Calculated properties

1. La₆CN₃F₂ [C2/m, no. 12]: r²SCAN reflectance (450 nm) 13 %, reflectance (550 nm) 17 %, reflectance (633 nm) 24 %, reflectance (650 nm) 27 %
2. antiperovskite Ho₃AlC: r²SCAN reflectance (450 nm) 54 %, reflectance (550 nm) 46 %, reflectance (633 nm) 44 %, reflectance (650 nm) 43 %
3. Ta2PtTe6 [C2/m]: r2SCAN+rVV10 reflectance (450 nm) 35 %, reflectance (550 nm) 35 %, reflectance (633 nm) 37 %, reflectance (650 nm) 37 %
4. Zr₃Cu₆Ga₅ [Immm, no. 71]: r²SCAN reflectance (450 nm) 44 %, reflectance (550 nm) 51 %, reflectance (633 nm) 53 %, reflectance (650 nm) 53 %
5. Pd₅Pt₆Al [Immm, no. 71]: r²SCAN reflectance (450 nm) 66 %, reflectance (550 nm) 71 %, reflectance (633 nm) 74 %, reflectance (650 nm) 74 %
6. Zr₂Pd₉Zn [P4/mmm, no. 123]: r²SCAN reflectance (450 nm) 61 %, reflectance (550 nm) 63 %, reflectance (633 nm) 60 %, reflectance (650 nm) 59 %
7. Y₂CuSn₆ [Cmmm, no. 65]: r²SCAN reflectance (450 nm) 62 %, reflectance (550 nm) 63 %, reflectance (633 nm) 65 %, reflectance (650 nm) 66 %
8. ScIrGa3 [Pm-3m]: r²SCAN reflectance (450 nm) 48 %, reflectance (550 nm) 50 %, reflectance (633 nm) 48 %, reflectance (650 nm) 48 %
9. Hf₂Rh₃In [P4/mmm, no. 123]: r²SCAN reflectance (450 nm) 40 %, reflectance (550 nm) 40 %, reflectance (633 nm) 45 %, reflectance (650 nm) 45 %
10. Hf₂Zr₃N₄ [P-3m1, no. 164]: r²SCAN reflectance (450 nm) 42 %, reflectance (550 nm) 53 %, reflectance (633 nm) 62 %, reflectance (650 nm) 65 %
11. Nb₆NiRu [I4/mmm, no. 139]: r²SCAN reflectance (450 nm) 59 %, reflectance (550 nm) 66 %, reflectance (633 nm) 67 %, reflectance (650 nm) 67 %
12. LaZrIr2Zn [I-4m2]: r²SCAN reflectance (450 nm) 50 %, reflectance (550 nm) 50 %, reflectance (633 nm) 53 %, reflectance (650 nm) 52 %
13. Mg3ZnGa [P1]: r²SCAN reflectance (450 nm) 82 %, reflectance (550 nm) 80 %, reflectance (633 nm) 81 %, reflectance (650 nm) 81 %
14. Mg₄Al₃ [P6₃/m, no. 176]: r²SCAN reflectance (450 nm) 88 %, reflectance (550 nm) 88 %, reflectance (633 nm) 88 %, reflectance (650 nm) 89 %
15. Au₅InSb [P4/mmm, no. 123]: r²SCAN reflectance (450 nm) 68 %, reflectance (550 nm) 76 %, reflectance (633 nm) 79 %, reflectance (650 nm) 79 %
16. Mg₂In₂Sn₃ [Cmmm, no. 65]: r²SCAN reflectance (450 nm) 85 %, reflectance (550 nm) 86 %, reflectance (633 nm) 85 %, reflectance (650 nm) 84 %
17. Tm2MgGe2 [P4/mbm]: r²SCAN reflectance (450 nm) 48 %, reflectance (550 nm) 50 %, reflectance (633 nm) 48 %, reflectance (650 nm) 47 %
18. Y₄Pt₃Ag [Pm, no. 6]: r²SCAN reflectance (450 nm) 45 %, reflectance (550 nm) 43 %, reflectance (633 nm) 47 %, reflectance (650 nm) 49 %
19. Zr₃Ir₂PdAl₃ [P-62m, no. 189]: r²SCAN reflectance (450 nm) 51 %, reflectance (550 nm) 57 %, reflectance (633 nm) 56 %, reflectance (650 nm) 56 %
20. HfRu₄Al₃ [Pmmm, no. 47]: r²SCAN reflectance (450 nm) 41 %, reflectance (550 nm) 36 %, reflectance (633 nm) 33 %, reflectance (650 nm) 33 %
21. Ba2Zn7Ga [P-4m2]: r²SCAN reflectance (450 nm) 55 %, reflectance (550 nm) 67 %, reflectance (633 nm) 67 %, reflectance (650 nm) 67 %
22. Ba₂Pd₄GaGe₃ [P-4m2, no. 115]: r²SCAN reflectance (450 nm) 44 %, reflectance (550 nm) 65 %, reflectance (633 nm) 66 %, reflectance (650 nm) 68 %
23. Pd4Pt3Zn2 [C2/m]: r²SCAN reflectance (450 nm) 62 %, reflectance (550 nm) 68 %, reflectance (633 nm) 70 %, reflectance (650 nm) 71 %
24. YRu2GeP [I4mm]: r²SCAN reflectance (450 nm) 38 %, reflectance (550 nm) 44 %, reflectance (633 nm) 44 %, reflectance (650 nm) 44 %